* free-standing (111) slab of monoclinic (P21/c) ZrO₂ with 2 cation layers, 49 Å² surface cell, 4 × (one O swapped for 2 F) on each of the top and bottom faces: r2SCAN+rVV10 (remark: not checked against measurements) mean bond length of O bound to 3 cations (at the surface) 2.09 Å, mean Bader charge of O bound to 3 cations (at the surface) -1.29 e, mean bond length of O bound to 4 cations (at the surface) 2.23 Å, mean Bader charge of O bound to 4 cations (at the surface) -1.35 e
* (111) slab in vacuum with 3 cation layers cut from bulk rhombohedral HfO₂ (space group R3), indexed with a = 5.1 Å, b = 5.1 Å, c = 5.1 Å, no adsorbates, positive and negative faces defined by the polarization of the unrelaxed slab: r2SCAN+rVV10 (remark: not checked against measurements; the film left that phase as it relaxed, and what it became depends on the search) mean bond length of O bound to 3 cations (at the polarization's negative face) 2.21 Å, mean Bader charge of O bound to 3 cations (at the polarization's negative face) -1.35 e, mean bond length of O bound to 4 cations (at the polarization's negative face) 2.18 Å, mean Bader charge of O bound to 4 cations (at the polarization's negative face) -1.34 e
* a free-standing (101) film of 5 cation layers cut from tetragonal (P42/nmc) Hf0.5Zr0.5O2, indexed on a 3.6 × 3.6 × 5.2 Å cell, Hf and Zr in alternate planes, with 3 HCl taken up on each face per 45 Å² cell: r2SCAN+rVV10 (remark: not checked against measurements; it may have no barrier to the lower form; sensitive to the arrangement of H; only metastable) mean bond length of O bound to 3 cations (at the face with the higher vacuum level) 2.07 Å, mean Bader charge of O bound to 3 cations (at the face with the higher vacuum level) -1.30 e, mean bond length of O bound to 4 cations (at the face with the higher vacuum level) 2.23 Å, mean Bader charge of O bound to 4 cations (at the face with the higher vacuum level) -1.34 e, mean bond length of OH bound to 3 cations (at the face with the higher vacuum level) 2.27 Å, mean Bader charge of OH bound to 3 cations (at the face with the higher vacuum level) -0.70 e